Crystal; System; Theory; Remark; Result
clean TiN(100) surface; "surface Ti atom (bonded to 5 N, and to N of the adsorbate; level with the adsorbate-free surface's top heavy atom; one of 3 alike) beside intact adsorbed Ta(NMe2)5, coverage 0.86 per nm²"; r2SCAN ΔSCF on r2SCAN+rVV10 geometries; its lab check passed, but had no case like this; "Ti 2p3/2 core-level shift with respect to the substrate line 0.19 eV; Ti 2p3/2 XPS shift due to initial-state effects, measured from the substrate's own peak 0.24 eV; final-state term of ΔEB(Ti 2p3/2) relative to the substrate peak -0.05 eV"
TiSi2(001) (Strukturbericht C54, clean surface); "surface Ti atom (bonded to 6 Si, and to 5 C of the adsorbate; 0.5 Å above the adsorbate-free surface's top heavy atom) beside intact adsorbed Pt(MeCp)Me3, coverage 0.64 per nm²"; PBEsol ΔSCF on r2SCAN+rVV10 geometries; "its lab check passed, but had no case like this; the thin slab distorts; the surface is metastable, as it has a lower form; partly dissociated, with a bond stretched by over 18%; at best metastable, as a reacted form is lower"; Ti 2p3/2 core-level shift with respect to the substrate line 0.89 eV